Computed values

[RPBE on rescaled r2SCAN geometries] Ta (Im-3m), free-standing 0.66 nm thick (100) film, 4 atomic layers, 300 K, current along [001] (remark: not checked against measurements): ballistic conductance per width (Fermi level shifted by -0.2 eV) = 8.52 G₀/nm, ballistic conductance per width (Fermi level shifted by -0.1 eV) = 7.76 G₀/nm, ballistic conductance per width (Fermi level shifted by +0.1 eV) = 7.61 G₀/nm, ballistic conductance per width (Fermi level shifted by +0.2 eV) = 9.84 G₀/nm
[PBEsol on rescaled r2SCAN geometries] Al3Sc (scandium trialuminide) (Pm-3m, no. 221), unsupported 0.71-nm-thick nanosheet with (111) faces, made, slab of 3 atomic layers, ordered N adlayer (3.5 atoms/nm²) on the top surface, 300 K, transport along [1-21] (remark: not checked against measurements): ballistic conductance per width (Fermi level shifted by -0.2 eV) = 4.13 G₀/nm, ballistic conductance per width (Fermi level shifted by -0.1 eV) = 4.04 G₀/nm, ballistic conductance per width (Fermi level shifted by +0.1 eV) = 3.50 G₀/nm, ballistic conductance per width (Fermi level shifted by +0.2 eV) = 3.64 G₀/nm
[PBEsol on rescaled r2SCAN geometries] RuAl (ruthenium aluminide) (Pm-3m, no. 221), unsupported 1.04-nm-thick nanosheet with (100) faces, made, 7 atomic planes, Al termination on each side, ordered O adsorption on the top surface at 5.6 atoms nm⁻², [011] transport at 300 K (remark: not checked against measurements): ballistic conductance per width (Fermi level shifted by -0.2 eV) = 11.8 G₀/nm, ballistic conductance per width (Fermi level shifted by -0.1 eV) = 10.7 G₀/nm, ballistic conductance per width (Fermi level shifted by +0.1 eV) = 8.77 G₀/nm, ballistic conductance per width (Fermi level shifted by +0.2 eV) = 7.85 G₀/nm
[PBEsol + non-self-consistent spin-orbit coupling on rescaled r2SCAN geometries] Ru (ruthenium metal) (P6_3/mmc, no. 194), unsupported 2.35-nm-thick nanosheet with (0001) faces, made, 11 monolayers, 300 K, transport along [1-100] (remark: not checked against measurements): ballistic conductance per width (Fermi level shifted by -0.2 eV) = 44.0 G₀/nm, ballistic conductance per width (Fermi level shifted by -0.1 eV) = 43.7 G₀/nm, ballistic conductance per width (Fermi level shifted by +0.1 eV) = 47.1 G₀/nm, ballistic conductance per width (Fermi level shifted by +0.2 eV) = 47.7 G₀/nm
[PBEsol on rescaled r2SCAN geometries] W (tungsten) (Im-3m, no. 229), unsupported 0.63-nm-thick nanosheet with (100) faces, made, 4 monolayers, 300 K, transport along [001] (remark: not checked against measurements; functionals differ widely on its moments): ballistic conductance per width (Fermi level shifted by -0.2 eV) = 9.43 G₀/nm, ballistic conductance per width (Fermi level shifted by -0.1 eV) = 9.15 G₀/nm, ballistic conductance per width (Fermi level shifted by +0.1 eV) = 8.79 G₀/nm, ballistic conductance per width (Fermi level shifted by +0.2 eV) = 8.41 G₀/nm
[RPBE on rescaled r2SCAN geometries] Ir (iridium) (Fm-3m, no. 225), unsupported 0.68-nm-thick nanosheet with (110) faces, made, 5 monolayers, 300 K, transport along [1-10] (remark: not checked against measurements; functionals differ widely on its moments): ballistic conductance per width (Fermi level shifted by -0.2 eV) = 12.5 G₀/nm, ballistic conductance per width (Fermi level shifted by -0.1 eV) = 14.0 G₀/nm, ballistic conductance per width (Fermi level shifted by +0.1 eV) = 13.9 G₀/nm, ballistic conductance per width (Fermi level shifted by +0.2 eV) = 14.4 G₀/nm
[r²SCAN] Cu (Fm-3m), free-standing 4.05 nm thick (110) film, 32 atomic layers, 300 K, current along [1-10] (remark: not checked against measurements): ballistic conductance per width = 59.5 G₀/nm, ballistic conductance per cross-sectional area = 1.14 ×10¹⁵ S/m², ratio to the bulk's ballistic conductance per area = 0.970, ratio to the bulk's conductivity (at the same constant relaxation time) = 0.928
[r²SCAN] MoSi2 (molybdenum disilicide) (I4/mmm, no. 139), unsupported 1.78-nm-thick nanosheet with (101) faces, made, 18-atomic-layer slab, both surfaces Si-terminated, unrelaxed spacing of 0.99 Å to the subsurface Mo layer, T = 300 K, transport along [010] (remark: not checked against measurements): ballistic conductance per width (Fermi level shifted by -0.2 eV) = 9.74 G₀/nm, ballistic conductance per width (Fermi level shifted by -0.1 eV) = 8.34 G₀/nm, ballistic conductance per width (Fermi level shifted by +0.1 eV) = 7.74 G₀/nm, ballistic conductance per width (Fermi level shifted by +0.2 eV) = 6.72 G₀/nm
[RPBE on rescaled r2SCAN geometries] MoP (molybdenum phosphide) (P-6m2, no. 187), unsupported 0.8-nm-thick nanosheet with (0001) faces, made, 5 atomic planes, Mo termination on each side, ordered O adsorption on the top surface at 5.5 atoms nm⁻², [11-20] transport at 300 K (remark: not checked against measurements): ballistic conductance per width (Fermi level shifted by -0.2 eV) = 7.58 G₀/nm, ballistic conductance per width (Fermi level shifted by -0.1 eV) = 7.14 G₀/nm, ballistic conductance per width (Fermi level shifted by +0.1 eV) = 4.88 G₀/nm, ballistic conductance per width (Fermi level shifted by +0.2 eV) = 4.40 G₀/nm
[PBEsol on rescaled r2SCAN geometries] CoSi (cobalt monosilicide) (P2_13, no. 198), unsupported 1.24-nm-thick nanosheet with (110) faces, made, T = 300 K, J ∥ [001], thickness 24 atomic layers, Si outermost on both faces, cuts 0.58 Å above the Co/Si layer beneath (remark: not checked against measurements; functionals differ widely on its moments): ballistic conductance per width = 4.68 G₀/nm, ballistic conductance per cross-sectional area = 0.292 ×10¹⁵ S/m², ratio to the bulk's ballistic conductance per area = 3.86, ratio to the bulk's conductivity (at the same constant relaxation time) = 3.14, share of the ballistic conductance in the majority spin channel = 59 %
[PBEsol + non-self-consistent spin-orbit coupling on rescaled r2SCAN geometries] IrSi (iridium monosilicide) (Pnma, no. 62), unsupported 0.42-nm-thick nanosheet with (101) faces, made, 6-atomic-layer slab, both surfaces Ir-terminated, unrelaxed spacing of 0.21 Å to the subsurface Si layer, T = 300 K, transport along [10-1] (remark: not checked against measurements; partly reconstructed from the ideal cut): ballistic conductance per width (Fermi level shifted by -0.2 eV) = 1.93 G₀/nm, ballistic conductance per width (Fermi level shifted by -0.1 eV) = 2.01 G₀/nm, ballistic conductance per width (Fermi level shifted by +0.1 eV) = 1.34 G₀/nm, ballistic conductance per width (Fermi level shifted by +0.2 eV) = 1.14 G₀/nm
[RPBE on rescaled r2SCAN geometries] NiSi (nickel monosilicide) (Pnma, no. 62), unsupported 2.34-nm-thick nanosheet with (010) faces, made, 14 monolayers, 300 K, transport along [100] (remark: not checked against measurements): ballistic conductance per width (Fermi level shifted by -0.2 eV) = 15.1 G₀/nm, ballistic conductance per width (Fermi level shifted by -0.1 eV) = 15.9 G₀/nm, ballistic conductance per width (Fermi level shifted by +0.1 eV) = 17.4 G₀/nm, ballistic conductance per width (Fermi level shifted by +0.2 eV) = 18.5 G₀/nm